Calculations on Sc4AsSe3 (space group Cmmm, orthorhombic) with DFT (r2SCAN) yield a wavelength of the dip in reflectivity of 570 nm and a R at the reflectance dip of 13 %.
Calculations on BaRuIn2Ga (space group P4/mmm) with DFT (r2SCAN) yield a wavelength of the dip in reflectivity of 410 nm and a R at the reflectance dip of 43 %.
Calculations on CaTiRh (space group P4/nmm, tetragonal) with DFT (r2SCAN) yield a wavelength of the dip in reflectivity of 580 nm and a R at the reflectance dip of 34 %.
Calculations on CuPd3Se6 (space group R3, rhombohedral) with DFT (r2SCAN) yield a wavelength of the dip in reflectivity of 620 nm and a R at the reflectance dip of 59 %.
Calculations on Ca3Rh2In3 (space group P-62m, hexagonal) with DFT (r2SCAN) yield a wavelength of the dip in reflectivity of 570 nm and a R at the reflectance dip of 52 %.
Calculations on ScZr3 (space group P6_3/mmc, hexagonal) with DFT (r2SCAN) yield a wavelength of the dip in reflectivity of 740 nm and a R at the reflectance dip of 57 %.
Calculations on CaPdSn (space group Pnma, orthorhombic) with DFT (r2SCAN) yield a wavelength of the dip in reflectivity of 560 nm and a R at the reflectance dip of 41 %.
Calculations on InTaSe2 (space group P-6m2, hexagonal) with DFT (r2SCAN) yield a wavelength of the dip in reflectivity of 650 nm and a R at the reflectance dip of 32 %.